Calculated properties

1. Ta3WSe8 (Cm): r²SCAN+D3(BJ) electronic density of states near the Fermi level (within about 0.4 eV) 0.419 states/eV per atom
2. VY2O5 (C2/c): r2SCAN formation energy from the elements -3.4 eV atom⁻¹
3. Pb2As3O6Br (P2_1/m), Si dopant on an As site (site 1 of 3), 1 in 12: r2SCAN ΔE_sub -1.3 eV
4. MgSeO3 (Pnma), (100) surface, 8.8 Å film: PBEsol E_surf 0.6 J m⁻²